Calculated properties

| crystal | space group | functional | Debye temperature from elastic wave velocities [K] |
|---|---|---|---|
| Na2Li2ZrS2O2 | #12 | MACE-MPA-0+D3(BJ) (machine-learned potential) | 437.0 |
| Ba3Ag4In2 | #12 | PET-MAD-S 1.6 (machine-learned potential) | 159.1 |
| MgY2Cd4 | #12 | r2SCAN | 218.7 |
| TaNb2Mo3 | #65 | PBEsol | 357.3 |
| Fe3Ni5 | #65 | EAM (force field) | 399.0 |
| RhPtAl2 | #123 | r2SCAN | 421.2 |
| MgSc2In | #12 | PBEsol | 352.4 |
| Mg6STe3Se2 | #12 | HSE06 | 337.3 |
| ordered LiCdInTe2.5Se0.5 | #1 | HSE06 | 169.5 |
| B3NPAs | #8 | PBEsol | 785.7 |
| In6HgTe4 | #2 | PBEsol | 140.7 |
| ordered PbSnSe0.5Te0.75S0.75 | #12 | PBEsol | 219.6 |